First-principles data

r2SCAN meta-GGA predicts that Pd8TeSe2 (C2/m, monoclinic) has a partial DOS of Pd 4d states at E_F per eV and Pd atom of 0.39, a partial DOS of Te 5s states at E_F per eV and Te atom of 0.096, a partial DOS of Te 5p states at E_F per eV and Te atom of 0.41 and a partial DOS of Se 4p states at E_F per eV and Se atom of 0.51.
r2SCAN+U predicts that LaAc3Cr4O12 (Pm) has an energy above the convex hull of 4 meV/atom, a calculated density of 8.33 g cm⁻³ and a DFT+SOC formation energy of -3.189 eV per atom.
r2SCAN meta-GGA predicts that Hf6NbZn5 (Immm) has an absorption cross section per unit volume of a small sphere in water from 400 to 700 nm of 12 μm²/μm³ and an absorption cross section per unit volume of a small sphere in water from 700 to 1350 nm of 4.2 μm²/μm³.
r2SCAN+rVV10 predicts that La5S4Br (R-3m, rhombohedral) has a La–S nearest-neighbor distance of 2.87 Å and a La–Br nearest-neighbor distance of 3.13 Å.
r2SCAN meta-GGA predicts that InScPb2S5 (Cmc2_1, orthorhombic) has an average atomic basin volume of lead from Bader analysis of 24.9 Å³, an average atomic basin volume of scandium from Bader analysis of 10.4 Å³, an average atomic basin volume of indium from Bader analysis of 17.5 Å³ and an average atomic basin volume of sulfur from Bader analysis of 28.1 Å³.
r2SCAN meta-GGA gives YSeF (P6_3/mmc, hexagonal) an energy above the convex hull of 39 meV/atom, a cohesive energy (E_coh) of 5.68 eV per atom and a calculated density of 4.83 g cm⁻³.
HSE06 hybrid DFT gives ScCsPo2 (P6_3/mmc, hexagonal) a calculated E_g^dir of 1.82 eV, a calculated band gap in the presence of spin-orbit coupling of 0.47 eV and a calculated spin-orbit-corrected direct band-gap energy of 0.93 eV.
r2SCAN meta-GGA gives the 193Ir Mössbauer spectrum of Ir2PdF9 (P321, trigonal) an Ir isomer shift relative to Ir metal of -2.45 mm/s.